According to rev-vdW-DF2, CHC adsorbed on N/Ti-terminated TiN(100) (periodic surface cell of 1.07 square nanometres) (remark: not checked against measurements) has a mean formation energy per adsorbate (0.9 per nm², against CH4(g) and H2(g)) of 4.06 eV and a mean formation energy per adsorbate (3.7 per nm², against CH4(g) and H2(g)) of 4.19 eV. At the RPBE//rev-vdW-DF2 level, an overlayer of SiF on Si-terminated TiSi(210) (b < c < a setting) (periodic surface cell of 0.97 square nanometres) (remark: not checked against measurements; lies above a mixture of thinner and denser layers in rev-vdW-DF2) shows a mean formation energy per adsorbate (4.1 per nm², against HF(g), SiH4(g) and H2(g)) of -1.01 eV.